Formula & Symmetry & Theory & Resistivity times mean free path along worst axis [×10⁻¹⁶ Ω m²] \\
\hline
orthorhombic TiRuAs & Pnma, orthorhombic & r2SCAN & 21.2 \\
monoclinic ordered Ba$_{0.5}$Ca$_{1.5}$Au & C2/m, monoclinic & r2SCAN & 33.3 \\
orthorhombic Sr$_{5}$CaZn$_{6}$ & Cmmm, orthorhombic & r2SCAN & 18.0 \\
orthorhombic Rh$_{4}$InAs$_{3}$ & Imm2, orthorhombic & r2SCAN & 42.9 \\
Sc2MgHfP4 & P2/m & r2SCAN & 59.8 \\
orthorhombic Pd$_{3}$AuSn$_{2}$ & Pmc2$_{1}$, orthorhombic & r2SCAN & 16.9 \\
Y4InCBi & Cmcm & r2SCAN & 170 \\
LaZr2Pd9 & P4/mmm & r2SCAN & 49.2 \\
orthorhombic Mg$_{2}$HfIn$_{3}$ & Cmmm, orthorhombic & r2SCAN & 23.2 \\
ScCu2In & P63/mmc & r2SCAN & 25.4 \\
orthorhombic CaNi$_{2}$Si & Cmcm, orthorhombic & r2SCAN & 82.2 \\
tetragonal Zr$_{5}$Ru$_{4}$Al & P4/mmm, tetragonal & r2SCAN & 38.9 \\
Zr2Fe3Cu & P63/mmc & r2SCAN & 25.1 \\
monoclinic ordered Ta$_{0.4}$Nb$_{0.6}$ & C2/m, monoclinic & r2SCAN & 6.45 \\
monoclinic In$_{3}$Ga$_{2}$Sn$_{2}$ & C2/m, monoclinic & r2SCAN & 13.4 \\
tetragonal Ba$_{2}$AgAu$_{4}$Zn$_{3}$ & P-4m2, tetragonal & r2SCAN & 23.0 \\